| compound | symmetry | system | functional | remark | theoretical lowest direct bandgap [eV] |
|---|---|---|---|---|---|
| K2PdS2 (potassium palladium sulfide) | Immm | - | rMGGAC | - | 2.094 |
| InGa7Se6S2 | P3m1 | +2% uniaxial strain along [11-20], other dimensions held | rVV10 | doubtful: the gap is so narrow that the bands may be crossed or inverted | 0.128 |
| MgLi2SiSe4 | I-42m | - | PBEsol | - | 2.421 |
| Hg2ZnSTe2 | Cm | - | mTASK | - | 0.536 |
| SnSi7 (tin silicide) | P-4m2 | - | rVV10 | - | 0.404 |
| Ca5Se4Te | I4/m | - | HSE06 | - | 3.340 |
| In3AlSb3As | Cm | - | PBE0 | - | 1.260 |
| Zn5Se3STe | Cm | +1% biaxial strain in the (001) plane | HSE06 | - | 2.019 |
| SbAsP6 | R3 | - | WC | - | 1.015 |
| Mg2CdHgZnS5 | Cm | - | HISS+SOC | - | 3.052 |
| Pb3SnO6 (lead tin oxide) | R-3 | - | HSE06 | - | 2.555 |
| Be2AsN3 | Cmc21 | - | PBEsol | - | 3.642 |